DFT results

Crystal, Space group, Case, Method, Remark, Result
LaNbO4, I41/a, "Ge substituting for Nb, 1 in 8", r2SCAN, -, substitution energy 6.4 eV
Bi2LiO6Ru, P2_1/c, "neutral v_Li, 40-atom supercell, elemental reference states", vdW-DF2, not the ground state; doubtful: it includes the strain energy of another functional's geometry, defect formation energy 4.3 eV